First-principles data

[HSE06+D3(BJ)] monoclinic ZrTaSnS6 (Cm), under biaxial strain of +0.5% in the (001) plane: density of states within about 0.2 eV of the Fermi level = 0.166 states/eV per atom
[LAK] Ag7In (Fm-3m): density of states within about 0.2 eV of the Fermi level = 0.187 states/eV per atom
[r2SCAN+D3(BJ)] tetragonal InBi (P4/nmm), under biaxial strain of -2.4% in the (100) plane (remark: doubtful): density of states within about 0.2 eV of the Fermi level = 0.247 states/eV per atom, mean Fermi velocity = 6.242 10⁵ m/s
[r2SCAN+rVV10] cubic Sr2FeMoSe6 (Fm-3m): density of states within about 0.2 eV of the Fermi level = 0.698 states/eV per atom, spin polarisation near the Fermi level = 9.62 %, largest spin moment on one atom = 3.382 μB